DFT results

## cubic Cu (space group Fm-3m), crystal surface cut parallel to the (5 -1 1) plane, unreconstructed, vicinal to (100)
PBEsol results
remark: not checked against measurements
E_vac − EF: 4.57 eV

## gas-phase reaction [AlMe2(OAc)]2 → 2 AlMe2(OAc)
r²SCAN-D4//PBE0-D3(BJ) results
remark: not checked against measurements
ΔH_diss at 298 K: 122.8 kJ mol⁻¹

## amorphous InGaZnO4, O atom (bonded to 1 In, 1 Ga and 1 Zn; 2.84 Å from the defect) at an O vacancy (charge 0; the missing O was bonded to 2 In and 1 Ga; nearest metals In at 1.9 Å, In at 1.9 Å, Ga at 3.0 Å, In at 3.1 Å and Ga at 3.5 Å)
LAK on r²SCAN geometries results
remark: such values missed their lab check; a learned potential made the glass
oxygen-17 quadrupolar coupling C_Q: 4.63 MHz

## indium zinc oxide (amorphous, 1 In per 2 Zn), Zn atom (bonded to 4 O; 2.52 Å from the defect) at interstitial H (charge -1; as a hydroxyl; nearest metals Zn at 2.5 Å, Zn at 2.5 Å, Zn at 2.7 Å, In at 2.9 Å and Zn at 3.1 Å)
HSE06 on r²SCAN geometries results
remark: such values missed their lab check; a learned potential made the glass; it may ionize in a larger cell; metals trap two of the electrons, and in HSE06 such forms are almost never as stable as charge +1; includes a lasting rearrangement of the glass
⁶⁷Zn NQCC (C_Q): 13.3 MHz

## Rh(111) with 1.0 Cl per nm² on its terrace, etch step *RhCl + *Cl → RhCl2(g) (the Rh is an adatom, and takes Cl from the terrace), 0.99 nm² cell
RPBE//r²SCAN+rVV10 results
remark: not checked against measurements; its electronic state is in doubt; r2SCAN+rVV10's magnetism here may be an artefact; the open-shell product is less sure
reaction energy to the separated products: 2.55 eV
energy change on desorption of the gaseous product: 2.84 eV

## gas-phase dissociative electron attachment e⁻ + InH(OiPr) → In(OiPr)⁻ + H
B2GP-PLYP-D3(BJ)//ωB97X-D3(BJ) results
remark: not checked against measurements
thermochemical threshold at 0 K: 0.58 eV

## Heusler ScPd2In (space group Fm-3m), r2SCAN structure
r²SCAN + spin-orbit coupling results
remark: the lattice has imaginary phonons at 295 K in one or more functionals
average Fermi velocity: 7.05 ×10⁵ m/s

## hydroxylated α-Al2O3(0001) (15.3 bridging OH/nm²), Al atom (in C3H9Al, which has no bond to the surface; bonded to 3 C) of the adsorbed product of the step O-SiMe3* + Al2Me6 → O-Al2Me5* + SiMe4 (earlier: SiMe3(NMe2) binds at O-H and loses NMe2 as HNMe2), coverage 0.73 per nm²
PBEsol ΔSCF on r²SCAN+rVV10 geometries results
remark: its lab check passed, but had no case like this; its calibration, in a metal, may not carry over; the product may have lower forms
Al 2p3/2 XPS peak position on a binding-energy scale zeroed at the adsorbate-free surface's vacuum level and calibrated with one measured line: 77.17 eV

## an isolated pair of neutral Be and Cl atoms, lowest electronic state found, classical scattering by the repulsive part of the potential, by centre-of-mass energy
scalar-relativistic r²SCAN results
remark: not checked against measurements
diffusion cross-section Q⁽¹⁾ at E = 100 eV: 1.81 Å²
diffusion cross-section Q⁽¹⁾ at E = 300 eV: 0.838 Å²
diffusion cross-section Q⁽¹⁾ at E = 1000 eV: 0.326 Å²
diffusion cross-section Q⁽¹⁾ at E = 3000 eV: 0.111 Å²

## Ge(001) with an overlayer of Al2O3, O atom (bonded to 2 Ge at 1.91 Å and 1 Al at 1.91 Å; 0.5 Å into the amorphous Al2O3 from the interface) in a stack
HSE06 ΔSCF results
remark: atoms' shifts narrowly missed their lab check; one small model of the interface
O 1s BE shift (reference: mean peak position inside the amorphous Al2O3 film): 0.68 eV

## uncharged aqueous species [CdF(OH)(H2O)3], distorted trigonal bipyramidal, singlet
B3LYP-D4/C-PCM with no outer waters results
remark: a structure keeps a stray imaginary mode
Cd–F bond length: 2.117 angstrom
Cd–O distance to the hydroxido ligand: 2.119 angstrom
shortest cadmium–water bond length: 2.391 angstrom
longest Cd–O(aqua) distance: 2.448 angstrom

## wurtzite GaN (space group P63mc), As on N's site, charge +1, 1 unpaired electron, no free-carrier scattering, 1e20 defects/cm³
r²SCAN + T-matrix and Boltzmann transport results
remark: this method missed its lab check on dopants that give free carriers; leaves out scattering by the defect's spin or reorientation; rough, as its electronic state depends on the k-points; sensitive to a small gap between the defect's levels
mean rate of pure mass-difference scattering of phonons by defects at 1 THz: 0.035 ns⁻¹
mean rate of pure mass-difference scattering of phonons by defects at 1.5 THz: 0.19 ns⁻¹
mean rate of pure mass-difference scattering of phonons by defects at 2 THz: 0.66 ns⁻¹
mean rate of pure mass-difference scattering of phonons by defects at 3 THz: 4.7 ns⁻¹
mean rate of pure mass-difference scattering of phonons by defects at 4 THz: 25 ns⁻¹
mean rate of pure mass-difference scattering of phonons by defects at 6 THz: 12 ns⁻¹

## a single Co adatom on Si(100)-(2×1), with one Cl on each dimer atom
PBEsol results
remark: the same calculation in r2SCAN+rVV10 missed its lab check on metal adatoms; it lies within the top layers, so is no ordinary adatom; functionals disagree on its spin
adatom adsorption energy E_ads (gas-phase atom as zero, negative if bound): -5.074 eV

## cyclo[CH(CH2CH3)CH2CH2CH2CH2](ads) on Ru(0001)
rev-vdW-DF2 results
remark: this method missed its lab check on binding energies
ΔG of adsorption at 200 °C and a pressure of 10 Pa, harmonic adsorbate model: 0.36 eV
ΔG of adsorption at 300 °C and a pressure of 10 Pa, harmonic adsorbate model: 0.62 eV
ΔG of adsorption at 400 °C and a pressure of 10 Pa, harmonic adsorbate model: 0.88 eV

## cubic SiC (space group F-43m), substitutional As on the C site at the (111) extrinsic stacking fault, charge +1
PBEsol on r²SCAN geometries results
remark: not checked against measurements
dopant segregation energy at the site closest to the fault plane, taken from the side of the polar fault with the lower dopant energy, negative values meaning segregation is favored: 0.072 eV
dopant segregation energy at the most favorable site near the fault, taken from the side of the polar fault with the lower dopant energy, negative values meaning segregation is favored: 0.015 eV

## adsorbed SiH layer on the Si-terminated (210) surface of TiSi (lattice constants b < c < a), 0.97 nm² cell
rev-vdW-DF2 results
remark: at best metastable in rev-vdW-DF2
electron work function at a surface coverage of 16.4 nm⁻²: 4.87 eV
layer-averaged Bader charge of the adsorbates at a surface density of 16.4 nm⁻²: -0.18 e

## gas-phase reaction POCl3 + H2O → POCl2(OH) + HCl
transition-state theory on ωB97M(2)//PBE0-D3(BJ) results
remark: not checked against measurements; the barrier from the reactants' complex may be much higher
log10 of the pseudo-first-order rate constant in s⁻¹ at 100 Pa of co-reactant and 200 °C: -15.1
log10 of the pseudo-first-order rate constant in s⁻¹ at 100 Pa of co-reactant and 300 °C: -12.0
log10 of the pseudo-first-order rate constant in s⁻¹ at 100 Pa of co-reactant and 400 °C: -9.8

## clean (100) facet of the cubic polymorph of TaN (distorted structure), C atom (bonded to H, 2 C and Hf; one of 5 alike) of intact adsorbed HfCp(NMe2)3, coverage 0.65 per nm²
r²SCAN ΔSCF on r²SCAN+rVV10 geometries results
remark: its lab check passed, but had no case like this; the thin slab distorts; the surface is metastable, as it has a lower form; the slab is probably too thin, so it may be 0.4 eV off; a bond of the surface opens; the hole is probably overscreened in this small cell; a charge-transfer final state, so the main line may lie higher
carbon 1s electron binding energy below the Fermi level after calibration against a single experimental peak: 285.23 eV

## zinc-blende GaAs (space group F-43m), vacancy of As, in its lowest form at each charge
r²SCAN results
relaxation volume ΔV_rel of the -1 charge state, Fermi energy at the valence band edge: -25.3 Å3
relaxation volume in charge state -1 with the Fermi level at the conduction band minimum: -43.1 Å3
minimum dE_f/dε over defect orientations for biaxial tensile strain in the (001) plane, q = -1, EF at the VBM: 44 meV/%
max. slope of formation energy vs. (001) biaxial tensile strain across orientational variants of the defect, q = -1, EF = VBM: 306 meV/%
strain derivative of the defect formation energy for uniaxial stress along [110] (tensile strain positive), charge state -1, EF at the VBM, minimum over defect orientations: 22 meV/%
upper limit over orientations of the formation energy vs. tensile strain slope, uniaxial stress along [110], charge -1, Fermi energy at the valence band edge: 150 meV/%

## beta-Si3N4, native Si interstitial, net spin 1 μB at charge -3 and 0 μB at charge -4, in a metastable form at charge -3
HSE06 results
remark: an unsure charge correction; such values missed their lab check
ΔE_rel at q = -3, initial geometry q = -4: 1.05 eV
Huang–Rhys factor S for relaxation in charge state -3 from the geometry of charge state -4: 20
energy of the effective phonon mode at charge -3, 1D configuration coordinate for the -3/-4 transition: 45 meV
ΔE_rel at q = -4, initial geometry q = -3: 1.00 eV
Huang–Rhys factor S for relaxation in charge state -4 from the geometry of charge state -3: 18
energy of the effective phonon mode at charge -4, 1D configuration coordinate for the -3/-4 transition: 47 meV

## orthorhombic IrSi (space group Pnma), unsupported 1.11-nm-thick nanosheet with (100) faces, made, 12 atomic layers, both faces Si-terminated and cut 1.00 Å above the next Ir layer, 300 K, current along [001]
RPBE on rescaled r²SCAN geometries results
remark: not checked against measurements
ballistic conductance per unit width for a Fermi level shift of -0.2 eV: 7.00 G₀/nm
ballistic conductance per unit width for a Fermi level shift of -0.1 eV: 7.02 G₀/nm
ballistic conductance per unit width for a Fermi level shift of +0.1 eV: 8.57 G₀/nm
ballistic conductance per unit width for a Fermi level shift of +0.2 eV: 8.06 G₀/nm

## reaction Mo((CH3)3CN)2Cl2(g) + 1/2 O2(g) → Mo(s) + 2 CH3C(CH3)NH(g) + 1/2 C2H4(g) + CO(g) + 2 HCl(g)
ωB97M(2) with measured sublimation enthalpies results
remark: the same calculation in ωB97M-V missed its lab check
heat of reaction at 298 K (ΔH): 1.24 eV

## α-cristobalite SiO2(101) with 4.9 single silanols per nm², reaction O-WF5* + AlHMe2 → O-WHF4* + AlMe2F (ligand swap with a co-reactant; following O-H* + WF6 → O-WF5* + HF; the grafted W is bonded to one O of the surface), 1.63 nm² cell
r²SCAN+rVV10 results
remark: not checked against measurements
energy barrier measured from the adsorbed state: 0.60 eV
transition-state energy relative to the separated reactants: -0.79 eV
reverse barrier height with respect to the products in their adsorbed state: 1.14 eV
energetic span of the reaction path, desorption included (largest rise from any state to a later one): 1.65 eV

## hexagonal Re (space group P6_3/mmc), Ca replacing Re at the I2 fault, (0001) plane,
r²SCAN results
Bader charge on Ca at the site closest to the fault plane: 1.17 e
nearest-neighbour distance of Ca at the site closest to the fault plane: 2.862 angstrom
Bader charge on Ca in the bulk-like region far from the fault: 1.14 e
nearest-neighbor distance of Ca far from the fault: 2.849 angstrom
relaxation volume Ω_rel in the bulk-like region distant from the fault: 8.1 Å3